DFT results

DD-PBE0 on HSE06 geometries run on w-aluminum nitride, Mg atom occupying an Al lattice site complexed with a Li atom occupying an Al lattice site, charge 0, spin 3/2, about Cs symmetry, nucleus: Li with 4 N at 1.97 to 2.12 Å, part of the defect, 1.97 Å from the atom with the most spin finished: isotropic ⁷Li hyperfine coupling a = 1.12 MHz, axial ⁷Li hyperfine coupling b (A∥ = a + 2b) = -1.49 MHz, quadrupole coupling eQVzz/h of ⁷Li = 0.17 MHz, net spin on the atom (in its Voronoi cell) = 0.112 electrons